{"formula": "Pd8Mg2Sb", "sg": "C2/m, no. 12", "xc": "r²SCAN", "plasma frequency [eV]": 4.25, "r.m.s. Fermi speed [×10⁵ m/s]": 5.39, "electrical resistivity times electron MFP [×10⁻¹⁶ Ω m²]": 16.1, "min. plasma freq. [eV]": 3.66, "maximum plasma frequency [eV]": 4.94, "resistivity × MFP along the best axis [×10⁻¹⁶ Ω m²]": 12.5}
{"formula": "CuPt6Ta", "sg": "P4/mmm, no. 123", "xc": "r²SCAN", "plasma frequency [eV]": 4.44, "r.m.s. Fermi speed [×10⁵ m/s]": 3.77, "electrical resistivity times electron MFP [×10⁻¹⁶ Ω m²]": 10.5, "min. plasma freq. [eV]": 3.94, "maximum plasma frequency [eV]": 4.67, "resistivity × MFP along the best axis [×10⁻¹⁶ Ω m²]": 9.72}